Computed values

an N vacancy near the interface of Al2O3 on GaN(0001) (3.5 Å into the GaN from interface 2, the N face, (000-1), of GaN against Al2O3, at a site bonded to 4 Ga) was studied in HISS (remark: one site in one model; a metastable level in HSE06; the same calculation in HSE06 missed its lab check), where its ε(+2/+1) − E_VBM, GaN equals 1.03 eV, its ε(+1/0) − E_VBM, GaN equals 3.62 eV and its ε(0/-1) − E_VBM, GaN equals 3.56 eV.

Within RPBE, interstitial C at the coincidence interface of tetragonal MoSi2(110) with N-terminated wurtzite AlN(000-1) (1 solute per 0.71 nm², 4:9 surface unit cell match, twist angle 0.1°, AlN strain -2.8% and -3.1%) (remark: not checked against measurements; an idealized interface, with no sites tried inside the AlN) is found to have an E_seg,min (bulk interstitial reference in MoSi₂, negative = bound) of -3.18 eV.

the gas-phase dissociative ionization e⁻ + MoMe(CO)3 → MoMe(CO)2 + CO⁺ + 2 e⁻ was studied in ωB97M-V//ωB97X-D3(BJ) (remark: not checked against measurements), where its reaction threshold energy from thermochemistry at 0 K equals 15.76 eV.

Within rev-vdW-DF2, the band of the O-H stretch of hydrogen-bonded OH2 bonded to Al (the 2nd highest in wavenumber of 6 such; one mode per cell) on AlN(0001), with OH on three in four of the top Al atoms and H2O on the rest (1.0 nm² cell) (remark: the slab has an unscreened polarization field) is found to have a ν̃_harm of 2882 1/cm.

Within rev-vdW-DF2, Cp adsorbed on Si-terminated MnP-type RhSi(011) (axes b < a < c) is found to have a q_Bader(ads) of -0.48 e, a work-function difference between the surface with and without the adsorbate, one adsorbate per 1.58 nm² of -0.29 eV and an ω_max of the adsorbate (harmonic) of 3133 1/cm.

Within rev-vdW-DF2, AlClI₃ on Al-terminated θ-CuAl₂(001) (remark: this method missed its lab check; an adsorbate has partly split; some starts fell apart, so it may be short-lived) is found to have a formation energy taking Al(s), HCl(g), HI(g) and H₂(g) as the reference states of -6.33 eV.

pseudomorphic Co on bare WC(0001), ending in W (1 monolayer) was studied in r2SCAN+rVV10, where its Φ equals 4.35 eV, its min. distance, first deposited layer to substrate tungsten atoms equals 2.57 angstrom, its Bader charge per atom in the first layer equals -0.19 e, its magnitude of the topmost atomic layer's Hirshfeld magnetic moment per atom (spin only) equals 1.83 μB and its surface-layer d-band centre with respect to the Fermi level equals -1.49 eV.

Within r2SCAN+rVV10, atomic F adsorbed on Si(111), with one OH on each top Si atom (0.87/nm² coverage) (remark: not checked against measurements; an idealized termination; a bond of the surface opens) is found to have an adsorbate binding energy Eb (more negative = stronger binding) of -3.80 eV and a ΔE_ads relative to ½ F₂(g) of -2.93 eV.

A Ga atom (with a share of the trapped electrons; neighbours O at 1.87, 1.89 and 1.94 Å; nearest metal In at 2.95 Å; 1.7 Å from the defect) at an O vacancy (charge 0; the missing O was bonded to 1 In, 1 Ga and 1 Zn; nearest metals In at 1.7 Å, Ga at 1.7 Å, Zn at 2.4 Å, Ga at 3.0 Å and Zn at 3.7 Å) in InGaZnO₄ (amorphous, low density, 4.75 g/cm³) was studied in r²SCAN (remark: such values missed their lab check; a learned potential made the glass), where its NQCC C_Q for Ga-71 equals 16.2 MHz and its η (EFG) equals 0.69.

interstitial N at the asymmetric 52.2° grain boundary (3 -4 0)/(2 -11 10) (Σ75) in fcc Cu (site ranked 82 of 90 from the most stable by a learned potential, 1.04 solute atoms per nm²) was studied in r²SCAN, where its minimum N-Cu distance equals 1.88 angstrom, its net atomic charge of the N solute from Bader analysis equals -1.17 e and its V_Vor of solute N equals 8.4 Å3.

an interstitial O2 molecule in amorphous Ga-Zn oxide (Ga:Zn = 1:5) (at a site beside a void where it rests at charge 0 as a triplet O2 molecule, with O bonded to no metal, and O bonded to Zn at 2.46 Å, Fermi level at the conduction band minimum, against O2 gas) was studied in r²SCAN (remark: a learned potential made the glass; not checked against measurements, and a related check on crystals missed; without dispersion; one site in one model; includes a lasting rearrangement of the glass), where its defect formation energy E^f[X^q] for q = -1 equals -0.38 eV and its defect formation energy E^f[X^q] for q = -2 equals -0.56 eV.

HF + In(OH)₂(OIn(OH)₂(H₂O))(H₂O) → InF(OH)₂(H₂O) + In(OH)₃(H₂O) in aqueous solution (undissociated species, c = 1 mol/L, pure H2O as implicit solvent only) was studied in DLPNO-CCSD(T)/CBS//B3LYP-D4 plus ωB97M-V/SMD solvation (remark: checked against only a few measurements; the continuum hydrates HF too weakly), where its Gibbs free energy of reaction at 25 °C equals -9.9 kJ/mol.

The reaction BuSH → C4H9S* + H* (by C-H scission; BuSH = butanethiol) on bare TiC(100) (1.21 nm² cell, gas at 10 Pa) was studied in transition-state theory on optB88-vdW//r2SCAN+rVV10 (remark: r2SCAN+rVV10 missed its lab check on sticking probabilities; the product can fall back, so it assumes a further step that takes 1 s; with estimated vibrations), where its base-10 logarithm of the per-site net rate in s⁻¹ at 150 °C, assuming no competing reactions equals -15.4, its base-10 logarithm of the per-site net rate in s⁻¹ at 250 °C, assuming no competing reactions equals -15.1, its base-10 logarithm of the per-site net rate in s⁻¹ at 350 °C, assuming no competing reactions equals -14.9 and its base-10 logarithm of the per-site net rate in s⁻¹ at 450 °C, assuming no competing reactions equals -14.7.

Within r2SCAN+rVV10, polar orthorhombic (Pca21) ZrO₂ with In on 6.25% of the cation sites and compensating vacancies on 1.56% of the O sites (σ = 0, Zr₃₀In₂O₆₃ SQS (one configuration), homogeneous P reversal through Pbcm, O anions traversing the metal planes) (remark: not checked against measurements) is found to have a ferroelectric switching barrier of 145.5 meV per formula unit, an energy of the switched state relative to the initial state, with the dopant sites unchanged of 11.1 meV per formula unit and a ferroelectric polarization Ps along c, half of the total reversal 2P_s of 67.2 μC/cm².

Within r²SCAN, a single vacancy at the (100) surface of face-centered cubic iridium (extended 175-site supercell, bulk-truncated surface) (remark: this method missed its lab check on pure metals' adatoms) is found to have a migration barrier of 1.33 eV.

Within r²SCAN, the Σ3 (110) twist grain boundary in diamond-cubic C (remark: not checked against measurements) is found to have a work of separation of the interface of 6.31 J m⁻².

Within r²SCAN, Ni substituting for Al at the Σ7 (321)[-111] symmetric tilt grain boundary in CsCl-type NiAl (one antisite atom per 0.92 nm², most stable site) is found to have a nearest-neighbor Ni-Al distance from the antisite atom of 2.44 angstrom, a shortest Ni-Ni bond length at the antisite atom of 2.44 angstrom, a Bader charge of the antisite Ni atom of -0.57 e and a Voronoi volume at the Ni antisite site of 11.7 Å3.

Within HSE, the point defect Coᵢ in 2H-WS₂ is found to have a Co–S nearest-neighbour bond length for charge +1 of 2.16 angstrom, a Co–S nearest-neighbour bond length for charge 0 of 2.12 angstrom and a Co–S nearest-neighbour bond length for charge -1 of 2.09 angstrom.

Within PBEsol on r2SCAN geometries, amorphous Cu₅₀Ta₅₀ with one Cu atom replaced by Rh (site-averaged) (remark: not checked against measurements; a learned potential made the glass; only 2 sites gave a value) is found to have a formation energy of the substitutional atom, bulk Rh and Cu references of -1.01 eV.

monoclinic P21/c HfO₂ doped with 6.25% Si on the cation sites (lattice-matched to the polar phase's (111) plane under -1% biaxial strain, own minimum-energy orientation, cation disorder from a single Hf₃₀Si₂O₆₄ SQS) was studied in DFT-LDA (remark: not checked against measurements; the monoclinic phase is strongly distorted), where its mean static dielectric constant at fixed strain equals 21.5, its static relative permittivity perpendicular to the film, strain fixed, long axis ~55° and twofold axis ~55° from the normal, normal in its acute angle equals 19.3, its average high-frequency dielectric constant ε∞ equals 4.89, its smallest principal component of the clamped static dielectric tensor equals 15.3, its intermediate principal value of the clamped static dielectric tensor equals 21.0 and its highest principal static relative permittivity at constant strain equals 28.1.

SiCl₃CH₃* → CH₃* + SiCl₃* on W(110) was studied in rev-vdW-DF2 (remark: this method missed its lab check; the path may rise further; only an estimate, as no saddle converged; further bonds break past the saddle), where its activation energy from the adsorbed reactant equals 0.08 eV and its saddle-point energy with respect to the gaseous reactant equals -0.57 eV.

the gas-phase dissociative electron attachment e⁻ + AlH2(vinyl) → AlH(vinyl) + H⁻ was studied in PBE0-D3(BJ)//ωB97X-D3(BJ) (remark: not checked against measurements), where its reaction threshold energy from thermochemistry at 0 K equals 2.83 eV.

Within ωB97M-V//ωB97X-D3(BJ), the gas-phase ion-pair formation e⁻ + W(OMe)2 → W(OMe)⁺ + OCH3⁻ + e⁻ (remark: not checked against measurements; a ground state's spin is unsure) is found to have a reaction threshold energy from thermochemistry at 0 K of 10.89 eV.

Within rev-vdW-DF2//r2SCAN+rVV10, the reaction O-H* + Hf(NEtMe)4 → O-Hf(NEtMe)3* + HNEtMe (Hf(NEtMe)4 = tetrakis(ethylmethylamido)hafnium) on amorphous MoO3 with 4.1 OH per nm² (a model of molybdenum's native oxide) (1.46 nm² cell) (remark: not checked against measurements; one patch of a glass that a learned potential made) is found to have a reaction energy with the products still adsorbed, referenced to the separated reactants of -2.51 eV, an overall energy change of reaction from isolated reactants to isolated products of -1.83 eV and a reaction energy for desorption of the gaseous product of 0.68 eV.

Within r2SCAN + transition-state theory, O-site vacancy in amorphous quaternary In–Ga–Zn–O, In:Ga:Zn = 1:1:2 (162-atom supercell, sample 7) (remark: a learned potential made the glass; not checked against measurements; corrected for the glass's own relaxation) is found to have a lg(D / cm² s⁻¹) at 100 °C for q = +2 of -20.5, a lg(D / cm² s⁻¹) at 200 °C for q = +2 of -16.6, a lg(D / cm² s⁻¹) at 300 °C for q = +2 of -14.1 and a lg(D / cm² s⁻¹) at 400 °C for q = +2 of -12.4.

Within r2SCAN+rVV10, a free-standing (110) film of 8 cation layers cut from monoclinic (P21/c) ZrO2 (with 1 H2O taken up on each face per 39 Å² cell) (remark: not checked against measurements) is found to have an average bond length in cation layer 1 from the surface (averaged over both surfaces) of 2.099 angstrom, an average bond length in cation layer 2 from the surface (averaged over both surfaces) of 2.143 angstrom, an average bond length in cation layer 3 from the surface (averaged over both surfaces) of 2.137 angstrom and an average bond length in cation layer 4 from the surface (averaged over both surfaces) of 2.141 angstrom.

Within HSE, an unsaturated Si bond (backing atoms Ge, Ge, Si) in the vicinity of the boundary between HfO₂/SiO₂ and Si₀.₇₅Ge₀.₂₅(001) constrained to the Si in-plane lattice parameter (0.6 Å into the Si0.75Ge0.25 from interface 4, the lower (001) face of Si0.75Ge0.25 against SiO2, total charge 0, reaction: Si-H + HF → Si-F + H2) (remark: one path at one site in one model; not checked against measurements) is found to have an Ea (forward) of 1.73 eV.

the elementary step CCHCHCCHCHCH₂CO* + * → CCHCHCCHCHCHCO* + H* on Rh(211) was studied in harmonic transition-state theory on optB88-vdW//rev-vdW-DF2 (remark: the same calculation in rev-vdW-DF2 missed its lab check on barriers), where its log10(k1/s⁻¹), forward step, T = 200 °C equals 5.0, its log10(k1/s⁻¹), forward step, T = 300 °C equals 6.5, its log10(k1/s⁻¹), forward step, T = 400 °C equals 7.5 and its 300 °C reverse rate constant per site at unit coverages, log10(k/s⁻¹) equals 5.2.

The (Cu_Zn–V_Zn) defect complex in wurtzite ZnO (ground-state structure at each charge state q) was studied in HSE (remark: not checked against measurements), where its ε(0/-1) − E_VBM at ΔV/V = -1.5% (hydrostatic) equals 0.771 eV, its ε(0/-1) − E_VBM at ΔV/V = +1.5% (hydrostatic) equals 0.823 eV, its thermodynamic transition level ε(0/-1) relative to the valence band maximum under -2% biaxial strain in the (001) plane equals 0.762 eV, its thermodynamic transition level ε(0/-1) relative to the valence band maximum under +2% biaxial strain in the (001) plane equals 0.832 eV, its CTL (0/-1) from the valence band edge at -1% strain, [100] uniaxial loading, most favourable orientation equals 0.783 eV and its CTL (0/-1) from the valence band edge at +1% strain, [100] uniaxial loading, most favourable orientation equals 0.789 eV.

Within r2SCAN+rVV10, the ligand transfer F* + BCl3 → Cl* + BFCl2, which hands Cl to a top Hf atom (originally bonded to 6 F) on HfF₄ in the amorphous phase (A = 1.39 nm² per surface cell) (remark: a ligand has nearly transferred in the adsorbed state; one site of one small amorphous model) is found to have a zero-point correction to the activation barrier from the adsorbed state of -0.03 eV.

Within r²SCAN, a free-standing 1.09 nm diameter [2-1-10] nanowire of hexagonal WC (P-6m2) (wire stoichiometry W₁₃C₁₃, 26 atoms in the 1D unit cell) is found to have a fraction of bulk bonds broken in the ideal cut (bond cutoff 2.64 Å) of 19 % and a fraction of undercoordinated atoms in the ideal bulk-cut structure of 54 %.

NiAs-type RhTe was studied in GGA-PBEsol (remark: not checked against measurements), where its product of bulk resistivity and electron mean free path for current along a, with constant mean free path equals 11.2 ×10⁻¹⁶ Ω m², its resistivity–mean free path product for transport along c, constant-λ approximation equals 7.77 ×10⁻¹⁶ Ω m² and its product of bulk resistivity and electron mean free path, averaged over current directions, with constant mean free path equals 9.77 ×10⁻¹⁶ Ω m².